{"formula": "intermetallic Hf2TiRu", "sg": "#123", "xc": "DFT (LDA)", "DOS near EF (about ±0.2 eV) [states/eV per atom]": 1.317, "average electron speed at the Fermi level [10⁵ m/s]": 2.880}
{"formula": "Ba2FePbO6", "sg": "Fm-3m", "xc": "TM", "remark": "not the ground state", "DOS near EF (about ±0.2 eV) [states/eV per atom]": 0.105, "degree of spin polarisation around EF [%]": -14.50, "maximum local spin moment [Bohr magnetons]": 2.774}
{"formula": "intermetallic FeSnAl", "sg": "#107", "xc": "WC", "DOS near EF (about ±0.2 eV) [states/eV per atom]": 0.208, "average electron speed at the Fermi level [10⁵ m/s]": 5.524, "degree of spin polarisation around EF [%]": 80.52, "maximum local spin moment [Bohr magnetons]": 1.171}
{"formula": "nickel germanide Ni7Ge", "sg": "#187", "case": "+3.6% biaxial strain in the (0001) plane", "xc": "DFT-HSE06", "remark": "doubtful: the cell isn't fully relaxed", "DOS near EF (about ±0.2 eV) [states/eV per atom]": 0.334, "degree of spin polarisation around EF [%]": -41.62, "maximum local spin moment [Bohr magnetons]": 1.018, "energy relative to the unstrained structure [meV/atom]": 104.7, "mean in-plane stress (negative in compression) [GPa]": 8.086}
{"formula": "titanium tin tantalum sulfide TiSnTaS6", "sg": "#146", "xc": "r²SCAN+D3(BJ)", "DOS near EF (about ±0.2 eV) [states/eV per atom]": 0.199}
{"formula": "intermetallic Ag2Zn3Tl3", "sg": "#155", "xc": "DFT-r2SCAN", "DOS near EF (about ±0.2 eV) [states/eV per atom]": 0.352}
{"formula": "Al5SiS4", "sg": "#87", "case": "at 12 GPa", "xc": "HSEsol", "DOS near EF (about ±0.2 eV) [states/eV per atom]": 0.222}
{"formula": "HgAg4", "sg": "Immm", "xc": "DFT-HSE06", "DOS near EF (about ±0.2 eV) [states/eV per atom]": 0.236}